Computed values

We ran PBEsol on Mg3HfZr12 (P4/mmm) and found that its near-Fermi-level density of states (DOS, window half-width ≈ 0.4 eV) is 1.092 states/eV per atom.
When a neutral Sn vacancy (V_Sn) (site 1 of 2) in ordered TiSnS0.5Se3.5 (P3m1) (36-atom host supercell, chemical potentials taken from the elemental phases) is calculated with HSE06+D3(BJ) (remark: doubtful: it includes the strain energy of another functional's geometry), the E_form is 5.7 eV.
We ran PET-OMat-S (machine-learned potential) on Ge-site Zn (Zn_Ge) in D03 Fe3Ge (sublattice concentration 1/8) and found that its energy of substitution is 0.7 eV.
We ran PET-OMat-S+D3(BJ) (machine-learned potential) on AgCoCl3 (Cmc21) (remark: not the ground state) and found that its lowest zone-center optical phonon frequency (negative if imaginary) is 13.99 1/cm.
We ran PBEsol on the (110) surface of Ba2YMoO6 (Fm-3m) (5.9 Å film) and found that its near-Fermi-level density of states (DOS, window half-width ≈ 0.2 eV) is 0.588 states/eV per atom.
When In-site Ga (Ga_In) in HgInPSe (R3m) (Ga doping level: 7.69%) is calculated with PBE0 (remark: doubtful: differences from other cells or methods may come from unequal k-meshes, smearings or other settings), the theoretical largest energy gap near the Fermi level is 1.359 eV and the theoretical electronic gap between occupied and empty levels is 1.359 eV.
We ran MACE-MPA-0 (machine-learned potential) on the (100) surface of Si7C (I-42m) (7.8 Å film) and found that its surface energy is 1.4 J/m^2.
We ran PBEsol on Mo2AsP (P-6m2) and found that its near-Fermi-level density of states (DOS, window half-width ≈ 0.4 eV) is 0.436 states/eV per atom.
We ran r2SCAN on a neutral In vacancy (V_In) in Sr3Pd7In2 (C2/m) (36-atom host supercell, chemical potentials taken from the elemental phases) and found that its E_form is 1.4 eV.
We ran MACE-MPA-0 (machine-learned potential) on the (10-11) surface plane of Ti2Cr2C3 (R-3m) (film 12.7 angstroms in thickness) and found that its surface energy is 3.1 J/m^2.
We ran GFN1-xTB (tight binding) on a neutral Si interstitial in Si5C (P2/m) (24-atom cell) and found that its near-Fermi-level density of states (DOS, window half-width ≈ 0.4 eV) is 0.132 states/eV per atom.
We ran r2SCAN on Ca8Mg2In (Imm2) and found that its atomic volume is 36 Å^3/atom.
We ran r2SCAN on H-site F (F_H) in a sheet of LuHCl (sublattice concentration 1/8) and found that its lattice constant a is 3.655 Å, its thickness between the outermost atoms is 6.035 Å, its ⟨dNN⟩ (dopant site, 4-fold coordination) is 2.234 Å and its ΔA_atom/A_atom is 1.655 %.
When Cd substituting for Cu (next to 8 In and 2 Ni) in NiAgCu2In8 (C222) (1 in 6) is calculated with HSE06 (remark: doubtful: it includes the strain energy of another functional's geometry), the energy of substitution is 0.5 eV.
When MnPd2Au (P4/mmm) is calculated with r2SCAN, the compression modulus is 157 GPa.
We ran r2SCAN+rVV10 on Bi substituting for Si in Ir3Si (I4/mcm) (25% Bi) (remark: doubtful: the average over energy may be far from the value at the Fermi level itself, and can even change the other way) and found that its near-Fermi-level density of states (DOS, window half-width ≈ 0.4 eV) is 0.534 states/eV per atom.